{"compound": "peretaite (CaSb4O4(SO4)2(OH)2·2H2O)", "method": "r2SCAN+rVV10", "compression modulus [GPa]": 47}
{"compound": "monoclinic LaRuGa2", "space_group": "P21/m", "method": "r2SCAN meta-GGA", "DOS(E_F) [per eV per atom]": 0.40}
{"compound": "monoclinic SrMg3GeN4", "space_group": "Cm", "method": "r2SCAN with spin–orbit coupling", "spin splitting ΔE_VB [meV]": 0.00, "conduction-band spin splitting Δ_c [meV]": 0.00}
{"compound": "Mg2Hf4Zr", "space_group": "Cmmm", "method": "r2SCAN meta-GGA", "CIELAB lightness L*": 81, "a* coordinate in CIELAB color space": 3, "b* value": 1, "chroma (C*_ab)": 3}
{"compound": "cubic Cu4AgSb", "space_group": "F-43m", "method": "r2SCAN meta-GGA", "CIELAB lightness L*": 85, "a* coordinate in CIELAB color space": 1, "b* value": 11, "chroma (C*_ab)": 11}
{"compound": "trigonal Ba3CaOs2O9", "space_group": "P-3m1", "method": "r2SCAN meta-GGA", "energy above the convex hull [meV atom⁻¹]": 0.0, "E_coh [eV/atom]": 5.73, "calculated density [g cm⁻³]": 7.69, "spin-orbit-corrected formation energy per atom [eV/atom]": -2.403}
{"compound": "LaInCl4", "space_group": "Pnma", "method": "r2SCAN+rVV10", "calculated E_g [eV]": 2.52}
{"compound": "cubic HfCo4Pd", "space_group": "F-43m", "method": "r2SCAN meta-GGA", "Hf 5d projected DOS at the Fermi level (states/eV per Hf atom)": 0.70, "Co 3d projected DOS at the Fermi level (states/eV per Co atom)": 1.17, "Pd 4d projected DOS at the Fermi level (states/eV per Pd atom)": 0.49}
{"compound": "C3H6ClNO", "space_group": "P21/c", "method": "r2SCAN+rVV10", "n(N 2p) per atom summed over filled states": 4.1, "centre of gravity of the occupied N 2p states with respect to the top of the valence band [eV]": -4.68, "n(Cl 3p) per atom summed over filled states": 5.2, "centre of gravity of the occupied Cl 3p states with respect to the top of the valence band [eV]": -1.82}
{"compound": "triclinic C9H22ClNO6", "space_group": "P-1", "method": "r2SCAN+rVV10 shifted to the HSE06 gap", "n at 589 nm along the indicatrix axis 45° from the crystallographic c axis": 1.59, "index of refraction at 589 nm along another principal axis inclined at 45° to c": 1.61, "index of refraction at 589 nm along a principal axis tilted 40° from b": 1.62}
{"compound": "orthorhombic TiTa3Nb2", "space_group": "Cmmm", "method": "r2SCAN meta-GGA", "Fermi-level DOS including spin-orbit effects [per eV per atom]": 1.35, "SOC-corrected cohesive energy [eV/atom]": 6.62}
{"compound": "monoclinic NaLa2BiO6", "space_group": "P21/c", "method": "r2SCAN with spin–orbit coupling", "E_g (r2SCAN+SOC) [eV]": 2.95}
{"compound": "tetragonal Tl2ZnSe4", "space_group": "I-4", "method": "r2SCAN+rVV10", "effective hole mass parallel to the ab plane [m₀]": 0.56, "m_h* (∥ c) [m₀]": 0.70}
{"compound": "tetragonal K5PdO2I", "space_group": "P4/mmm", "method": "r2SCAN+rVV10", "density of states effective mass for electrons [m₀]": 1.5, "300 K effective density of conduction-band states N_C [cm^-3]": 4.6e+19, "energy of the next conduction band above the lowest one [eV]": 1.80, "effective mass (holes) [m₀]": 9.8, "hole DOS effective mass [m₀]": 11, "hole effective density of states (Nv) at 300 K [cm^-3]": 9.7e+20}
{"compound": "monoclinic UCl3·6H2O", "space_group": "P2/c", "method": "r2SCAN+rVV10", "C44 [GPa]": 5.9, "C55 [GPa]": 8.8, "C66 [GPa]": 10.8, "C15 [GPa]": 4.1, "C25 [GPa]": 1.7, "C35 [GPa]": -1.6}
{"compound": "K2YBiTe4", "space_group": "P2/m", "method": "r2SCAN+rVV10", "modulus of elasticity in shear [GPa]": 18.9, "Young's modulus of elasticity [GPa]": 47.1, "Poisson coefficient": 0.25, "calculated density [g cm⁻³]": 5.15, "incompressibility K [GPa]": 30.8, "universal anisotropy": 1.2}